Calculated properties

crystal	space group	system	theory	remark	result
isolated system of one neutral indium atom and one neutral iodine atom	-	pair energy minus the sum of the isolated-atom energies, lowest state found	scalar-relativistic CCSD(T)	not checked against measurements	interatomic potential at 2.4 Å -2.838 eV
cubic BN	#216	vacancy on the N sublattice (V_N), global-minimum configuration found for each charge state	HSE06	not checked against measurements	Fermi level above EV at which the stable charge state changes between +1 and 0, for a hydrostatic volume change of -1.5% 4.617 eV; Fermi level above EV at which the stable charge state changes between +1 and 0, for a hydrostatic volume change of +1.5% 4.653 eV; thermodynamic transition level +1/0 above the valence band edge for -2% biaxial strain on (001), in the most stable defect orientation 4.154 eV; (+1/0) charge transition level above the VBM at -1% strain under uniaxial stress along [110], most favorable defect orientation 4.490 eV; (+1/0) charge transition level above the VBM at +1% strain under uniaxial stress along [110], most favorable defect orientation 4.552 eV
bare monoclinic HfO2(001) substrate	-	ordered monolayer of the sulfonic acid C18H38O3S (R-SO3H → RSO3* + H*, R = octadecyl, H* on a surface anion), Γ = 3.79 molecules nm⁻², 1/cell	BEEF-vdW on rev-vdW-DF2 geometries	this kind of calculation missed its lab check; such changes were mostly too negative	vacuum level shift ΔE_vac on coating, excluding band bending -1.20 eV
gaseous SiMe(NMe2)3⁺	-	doublet, cation of: tris(dimethylamino)(methyl)silane	ωB97X-D3(BJ)	-	max. bond angle N-Si-N 109 deg
bcc Mo with interstitial O at its asymmetric 48.9° Σ51 grain boundary (1 -4 0)/(-10 -2 7)	-	site 3 of 121, sorted from most to least stable with an ML potential, 0.81 solute atoms nm⁻²	GGA-PBEsol	not checked against measurements; the solute changed the boundary's structure	solute energy relative to that at its most favourable site in bulk Mo (negative values indicate a segregation tendency) -2.73 eV
CsCl-type IrAl(110) capped with a thin melt-quenched TiN layer	-	43 atoms/nm² layer, averaged over 2 samples, 101 Å² surface cell	PBEsol + Boltzmann transport	the same calculation in r2SCAN missed its lab check on pure metals; a learned potential made the layer; so thin a layer can crystallize, which makes the result depend on the cell; a wider cell would probably scatter more	1 - p (0 for a specular surface) 0.442; excess resistivity × film thickness per surface, thick-film limit, mean over current directions 18.06 μΩ cm nm; (ρ_film − ρ0)·t/2 for a thick film with two identical surfaces, j ∥ [001] 9.23 μΩ cm nm; (ρ_film − ρ0)·t/2 for a thick film with two identical surfaces, j ∥ [1-10] 26.64 μΩ cm nm
polycrystalline θ-CuAl2 interconnect line with a 1 nm nonconducting liner	-	trench twice as deep as wide, 295 K, diffuse walls, no grain boundaries	LAK + a Boltzmann-Landauer line model	not checked against measurements; some of the line model's inputs missed their lab checks	per-length wire resistance in a 12 nm wide trench 497 Ω/μm
a shorted capacitor of tetragonal (P4mm) PbTiO3 (001) between RuO2-ended SrRuO3(001) electrodes	-	21 cation planes thick, ending in PbO, cubic perovskite SrRuO3 strained to fit the film, abrupt single-domain model	LDA on r2SCAN+rVV10 geometries	the same calculation in r2SCAN+rVV10 missed its lab check; carriers spilled into the film in r2SCAN+rVV10, so barriers and fields reflect a pinned band edge, not the interface; includes any change in the interface's bonding	change in electron Schottky barrier height on polarization reversal (P away from minus toward the electrode) 1.19 eV
ZrNi4Zn	F-43m	r2SCAN structure	r2SCAN + Boltzmann transport with a constant mean free path	this method missed its lab check; the bands' parts of the mean Hall coefficient nearly cancel, so unequal scattering could change even its sign	ordinary Hall coefficient R0 in the weak-field limit at 295 K (negative for electron-like carriers) 2.95 ×10⁻¹⁰ m³/C
reaction of CuCl with Si2Cl6 to form Cu(SiCl3) and SiCl4 in the gas phase	-	-	PBE0-D3(BJ)//ωB97X-D3(BJ)	not checked against measurements	Δ‡H at 298 K (singlet PES, referenced to separated reactants) -13.9 kJ mol⁻¹
hydroxylated rutile SnO2(110), with 4.7 terminal OH and 4.7 bridging OH per nm²	-	reaction SiMe3(NMe2) → SiC5H15N(H)* (in which the surface's O-H bond parts, with what it took from the surface in brackets; SiMe3(NMe2) = (dimethylamino)trimethylsilane), 1.29 nm² periodic slab, gas held at 10 Pa	transition-state theory on rev-vdW-DF2//r2SCAN+rVV10	this method missed its lab check on sticking probabilities; a lower, reacted state exists; no saddle was found; sensitive to the slab's thickness; the product can fall back, so it assumes a further step that takes 1 s; with estimated vibrations	log10 of the net turnover frequency in s⁻¹ at 150 °C, neglecting competing reactions -6.7; log10 of the net turnover frequency in s⁻¹ at 250 °C, neglecting competing reactions -8.4; log10 of the net turnover frequency in s⁻¹ at 350 °C, neglecting competing reactions -9.5; log10 of the net turnover frequency in s⁻¹ at 450 °C, neglecting competing reactions -10.3
a-SiN:H ([H] = 20 at.%, cell composition Si44N62H26)	-	reaction Si-N + NH3 → Si-NH2 + H-N of one molecule with one Si-N bond, at one 1.78 Å bond picked for a low transition state, with the attacked Si bonded to 1 H and 3 N, and the leaving N to 3 Si at angles of 107° and 120° to the bond, in the product	r2SCAN+rVV10	the glass is a bond-switching model	distance between the attacked Si and the leaving N 3.34 angstrom; distance between the attacked Si and the N of the molecule 1.73 angstrom; internuclear distance r from the transferred H to the N of the attacking molecule 2.48 angstrom; N(leaving)–H(transferred) distance 1.01 angstrom
3C-SiC	-	vanadium dopant on a Si site, +1 charge state, 1 × 10²⁰ defects per cm³, excluding phonon scattering by free carriers	PBEsol (partly with r2SCAN force constants) + T-matrix and Boltzmann transport	the same calculation in r2SCAN missed its lab check on dopants that give free carriers; may not be converged in the phonon mesh; from a small supercell, whose images affect the defect strongly	phonon thermal conductivity at room temperature with the defect's mass mismatch but unchanged force constants 330 W/m·K
hexagonal La2O3	#164	Na dopant on a La site (Na_La), atoms exchanged with reservoirs of the pure elements	rev-vdW-DF2 with HSE06 band edges	not checked against measurements	midgap formation energy 4.83 eV; q minimizing the formation energy E_f(q) at EF = Eg/2 above the VBM -2 e
the gas-phase ion-pair formation e⁻ + SnCl(OEt) → SnCl⁻ + OEt⁺ (rearranged) + e⁻	-	-	CCSD(T)//ωB97X-D3(BJ)	not checked against measurements	0 K thermochemical threshold energy 8.50 eV
GaN(10-10) fully covered with Ga–NH2 and N–H groups (one adsorbate per top-layer Ga or N)	-	band of the symmetric N-H stretch of weakly hydrogen-bonded NH2 bonded to Ga (6 modes per cell), 1.0 nm² supercell	r2SCAN+rVV10	-	intensity-weighted mean harmonic frequency 3390 1/cm; vibrational wavenumber in the harmonic approximation with hydrogen exchanged for deuterium 2456 1/cm
substitutional Cu at the Co site 4.1 Å below the Al/Co-terminated CoAl(110) surface	-	-	RPBE on rescaled rev-vdW-DF2 geometries	the same calculation in rev-vdW-DF2 missed its lab check on pure metals	Cu-for-Co substitutional energy E_subst (reference states: pure solid Cu, pure ferromagnetic solid Co) 0.95 eV
t-Hf0.5Zr0.5O2:Mg (P42/nmc) with 9.38% Mg on the cation sublattice and 4.69% charge-compensating V_O on the O sublattice	-	fully relaxed, single Zr15Hf14Mg3O61 SQS	LDA	not checked against measurements	computed band gap (counting any defect levels) 3.81 eV
metathesis reaction HfCl4 + AlH3 → HfHCl3 + AlH2Cl in the gas phase	-	-	collision-limit rate theory on PBE0-D3(BJ)//ωB97X-D3(BJ)	not checked against measurements; no saddle was found, and the real rate may be far lower	log10 k∞ at 100 °C (upper limit, k∞ in cm³ molecule⁻¹ s⁻¹) -13.2; log10 k∞ at 200 °C (upper limit, k∞ in cm³ molecule⁻¹ s⁻¹) -12.0; log10 k∞ at 300 °C (upper limit, k∞ in cm³ molecule⁻¹ s⁻¹) -11.2; log10 k∞ at 400 °C (upper limit, k∞ in cm³ molecule⁻¹ s⁻¹) -10.7
gas-phase dissociative electron attachment e⁻ + GaCl(OMe) → GaCl⁻ + OCH3	-	-	r2SCAN-D4//ωB97X-D3(BJ)	not checked against measurements	0 K thermochemical threshold energy 1.18 eV
Pt_5 on clean β-Mo2N(001)	-	lowest-energy structure found, unreacted with the surface	RPBE	the same calculation in r2SCAN+rVV10 missed its lab check; a cluster changed between flat and heaped in this method	−E_form per atom of the adsorbed cluster, relative to isolated adatoms (positive = stable) -0.11 eV; energy per metal atom referenced to the bulk phase of the metal -0.19 eV; mean adsorption energy per atom relative to free atoms (positive = exothermic) 5.02 eV
amorphous In-Ga-Zn-O (In:Ga:Zn = 10:1:1)	-	O atom (bonded to 2 In and 1 Ga at 1.82 to 2.08 Å), undefected host, quenched structure no. 2	HSE06 on r2SCAN geometries	such values missed their lab check; a learned potential made the glass	¹⁷O quadrupole coupling constant (C_Q) 5.19 MHz
gas-phase dissociative electron attachment e⁻ + ZnEt2(NCMe) → ZnEt(NCMe) + C2H5⁻	-	NCMe: acetonitrile	ωB97M-V//ωB97X-D3(BJ)	not checked against measurements	0 K thermochemical threshold energy 3.17 eV
bare (110) face of RuAl	-	surface Ru atom (bonded to 6 Al and 4 Ru, and to Cl and Mo of the adsorbate; 0.3 Å above the adsorbate-free surface's top heavy atom) beside intact adsorbed MoO2Cl2, surface coverage 1.00 nm⁻²	r2SCAN ΔSCF on r2SCAN+rVV10 geometries	its lab check passed, but had no case like this; partly dissociated, with a bond stretched by over 18%; its calibration, in a metal, may not carry over; at best metastable, as a reacted form is lower	EB(Ru 3d5/2) (EF = 0, calibrated to one experimental line) 279.18 eV
(Mg, Hf)-codoped w-AlN with Mg on 16.7% and Hf on 16.7% of cation sites	-	(0001) film, in-plane biaxial strain +1%, a single quasi-random Al32Mg8Hf8N48 configuration	GGA-PBEsol	not checked against measurements	ε⊥^S (static, E ⊥ c) 9.61; static dielectric constant parallel to c at constant strain, ε∥^S 13.57
Al0.75Sc0.25N (wurtzite), Ti content 12.5% of cation sites, compensating cation vacancies 4.17% of cation sites	-	fully relaxed, single Al28Sc12Ti6N48 SQS	HSE06	-	ε⊥^S (static, E ⊥ c) 10.18; static dielectric constant parallel to c at constant strain, ε∥^S 19.69
B2 LaZn	-	at the r2SCAN equilibrium geometry	HSE06	the lattice has imaginary phonons at 295 K in one or more functionals	G/A (ballistic) across (001) 0.545 ×10¹⁵ S/m²; G/A (ballistic) across (110) 0.602 ×10¹⁵ S/m²; G/A (ballistic) across (111) 0.615 ×10¹⁵ S/m²
gaseous S(OH)(OEt)⁻	-	doublet, rearranged, anion of: ethoxo(hydroxo)sulfur	ωB97X-D3(BJ)	-	shortest S–O distance 1.571 angstrom
cubic InAs	#216	intrinsic stacking fault on (111)	PBEsol on r2SCAN geometries	-	planar fault energy 32.0 mJ/m²
gaseous NbF5(OH2)	-	name: aquapentafluoroniobium	binary-encounter-Bethe (BEB) theory on Hartree-Fock orbitals with an ωB97M-V threshold	not checked against measurements; its ionization threshold is unsure; Hartree-Fock's electronic state may differ from DFT's	electron-impact TICS at 15 eV 0.0324 Å²; electron-impact TICS at 20 eV 0.672 Å²; electron-impact TICS at 30 eV 3.66 Å²; electron-impact TICS at 50 eV 7.13 Å²; electron-impact TICS at 70 eV 8.79 Å²; electron-impact TICS at 100 eV 9.70 Å²
clean buckled-dimer Ge(100)-p(2×2)	-	reaction HfCl3* → HfCl2* + Cl* (further dissociation; following HfCl4 → HfCl3* + Cl*; the grafted Hf is bonded to two Ge of the surface), surface cell area 1.28 nm²	RPBE//r2SCAN+rVV10	not checked against measurements; other bonds change too	reverse barrier 1.24 eV
2H-MoSe2	-	Re dopant on a Mo site (Re_Mo)	r2SCAN+rVV10 with HSE06 band edges	-	most positive thermodynamically stable charge state 1 e